Simulation summary

- β-Si3N4(0001) with 6.0 NH2 and 6.0 NH per nm², reaction N-SiH2(NEt2)* + N → N-SiH2(NEtCHMe)* + NH (hydrogen abstraction by a radical; following N-H* + SiH2(NEt2)2 → N-SiH2(NEt2)* + HNEt2; the grafted Si is bonded to one NH of the surface), 1.50 nm² cell: r²SCAN+rVV10 calculated HOMO–LUMO gap of the thin slab before reaction (including surface states) 3.79 eV, calculated thin-slab band gap with surface states for the activated complex 1.61 eV, calculated thin-slab band gap including surface states after the reaction and removal of any gaseous product 2.21 eV
- Cl-terminated Si(100)-(2×1) (one Cl per dimer atom), etch step (*Si)2(*SiCl)SiCl + Br2(g) → (*Si)2SiBrCl + *SiBrCl (Br2 breaking the Si-Si dimer bond), simulation cell of 1.18 nm²: HSE06-D3(BJ)//r²SCAN+rVV10 (remark: a ligand bridges two atoms, which the equation doesn't show; its k-points omit Γ, so the gap may be too wide) calculated gap between the highest occupied and lowest unoccupied levels of the thin slab with adsorbed products, including surface states 1.88 eV
- amorphous SiO$_2$ with a surface F coverage of 4.1 nm⁻², etch step (*O)2SiF2 + CF2(g) → (*O)SiF2-CF2-*O (CF2 inserting into the Si-O back bond), cleaving the 1.61 Å bond of one Si at the site, initially bound to F (1.56, 1.58 Å) and O (1.60, 1.61 Å), 1.45 nm² slab cell: HSE06-D3(BJ)//r²SCAN+rVV10 (remark: one edge is a state of the slab's back; one patch of a glass that a learned potential made; one site of one small amorphous model; the surface is metastable, as it has a lower form) calculated HOMO–LUMO gap of the thin slab before the step, including surface states 7.63 eV, energy of the highest occupied state of the initial slab, referenced to vacuum -9.82 eV, E$_{LUMO}$ (slab, before reaction, vs. vacuum) -2.19 eV, calculated electronic band gap of the thin slab in the transition structure, with surface states included 7.20 eV, calculated gap between the highest occupied and lowest unoccupied levels of the thin slab with adsorbed products, including surface states 7.45 eV
- Ge(100)-(2×1), with one Cl on each dimer atom, etch step (*Ge)2(*GeCl)GeCl + H2O(g) + H2O(g) → (*Ge)2(*GeCl)Ge(OH) + HCl(g) + H2O(g) (H2O replacing Cl, with a second H2O as the proton's relay), 1.28 nm² cell: HSE06-D3(BJ)//r²SCAN+rVV10 (remark: its k-points omit Γ, so the gap may be too wide) calculated HOMO–LUMO gap of the thin slab before the step, including surface states 1.69 eV, energy of the highest occupied state of the initial slab, referenced to vacuum -6.68 eV, E$_{LUMO}$ (slab, before reaction, vs. vacuum) -5.00 eV, calculated thin-slab band gap including surface states after the reaction step and removal of any gaseous product 1.69 eV, highest occupied energy level of the slab relative to vacuum after the reaction step and removal of any gaseous product -6.58 eV, lowest unoccupied energy level of the slab relative to vacuum after the reaction step and removal of any gaseous product -4.89 eV
- Si0.5Ge0.5(100), with OH on each dimer's Si and H on its Ge, on alternate sides of the row, etch step (*Ge)2(*GeH)Si(OH) + HF(g) + H2O(g) → (*Ge)2(*GeH)SiF + H2O(g) + H2O(g) (HF replacing OH, with H2O as the proton's relay), at the Si that starts bonded to O at 1.66, Ge at 2.39, Ge at 2.39 and Ge at 2.46 Å, whose 1.66 Å bond breaks, 1.22 nm² cell: HSE06-D3(BJ)//r²SCAN+rVV10 (remark: its k-points omit Γ, so the gap may be too wide; one random arrangement of the alloy) calculated HOMO–LUMO gap of the thin slab before the step, including surface states 1.89 eV, energy of the highest occupied state of the initial slab, referenced to vacuum -4.99 eV, E$_{LUMO}$ (slab, before reaction, vs. vacuum) -3.10 eV, calculated thin-slab band gap including surface states after the reaction step and removal of any gaseous product 1.90 eV, highest occupied energy level of the slab relative to vacuum after the reaction step and removal of any gaseous product -5.21 eV, lowest unoccupied energy level of the slab relative to vacuum after the reaction step and removal of any gaseous product -3.31 eV
- bare GaN(10-10), etch step *NH2 + *NH → *N + NH3(g) (NH3 forming from NH2 and a neighbouring NH; once the site has reacted with 3 HF), 0.99 nm² cell: HSE06-D3(BJ)//r²SCAN+rVV10 calculated electronic band gap of the thin slab in the transition structure, with surface states included 2.91 eV, calculated thin-slab band gap including surface states after the reaction step and removal of any gaseous product 2.67 eV, highest occupied energy level of the slab relative to vacuum after the reaction step and removal of any gaseous product -8.20 eV, lowest unoccupied energy level of the slab relative to vacuum after the reaction step and removal of any gaseous product -5.54 eV
- bare C-type (bixbyite) In$_2$O$_3$(111), etch step CF4(g) → CF3 (on 1 O) + F (on 2 In) (CF4 breaking its C-F bond), simulation cell of 1.78 nm²: HSE06-D3(BJ)//r²SCAN+rVV10 calculated HOMO–LUMO gap of the thin slab before the step, including surface states 2.35 eV, energy of the highest occupied state of the initial slab, referenced to vacuum -7.22 eV, E$_{LUMO}$ (slab, before reaction, vs. vacuum) -4.87 eV, calculated electronic band gap of the thin slab in the transition structure, with surface states included 2.38 eV, calculated gap between the highest occupied and lowest unoccupied levels of the thin slab with adsorbed products, including surface states 2.38 eV
- amorphous Si$_2$N$_2$O terminated with 1.7 NH$_2$, 3.4 OH and 3.4 NH groups per nm², etch step (*NH)2(*O)SiF + HF(g) → (*NH)2SiF2 + *OH (HF breaking the Si-O back bond), 1.18 nm² cell, at the silicon atom that initially has bonds of 1.59 Å to fluorine, 1.64 Å to oxygen and 1.69 and 1.71 Å to nitrogen and loses the 1.64 Å bond: HSE06-D3(BJ)//r²SCAN+rVV10 (remark: one patch of a glass that a learned potential made; one site of one small amorphous model; the surface is metastable, as it has a lower form) calculated HOMO–LUMO gap of the thin slab before the step, including surface states 5.19 eV, energy of the highest occupied state of the initial slab, referenced to vacuum -6.20 eV, E$_{LUMO}$ (slab, before reaction, vs. vacuum) -1.01 eV, calculated electronic band gap of the thin slab in the transition structure, with surface states included 5.26 eV